Computed values

We ran r²SCAN on r²SCAN+rVV10 geometries on an isolated slab of 6 cation layers cleaved from bulk Fm-3m fluorite CeO2 parallel to (111) (1×2 cell, bare, doped with 2 Gd for Ce and 1 O vacancy per 102 Å² cell, dopants in the outermost cation layer) (remark: not checked against measurements) and found that its solution energy (taking up bixbyite Gd2O3 and giving off fluorite CeO2) is 0.236 eV per Gd and its dopant-induced shift in the vacuum-level step ΔE_vac (dopant side minus far side) is -0.31 eV.
When a free-standing (010) slab of polar orthorhombic (Pca21) ZrO2 with 6 cation layers (polar axis c, 2×1 cell, bare, doped with 2 Gd for Zr and 1 O vacancy per 54 Å² cell, dopants in the middle layers) is calculated with PBEsol on r²SCAN+rVV10 geometries (remark: not checked against measurements; the doped film is only metastable; includes a rearrangement of a face), the E_sol vs. Gd2O3 (bixbyite, consumed) and ZrO2 (monoclinic, released) is -0.236 eV per Gd and the unsigned change in vacuum-level step relative to the undoped film is 0.07 eV.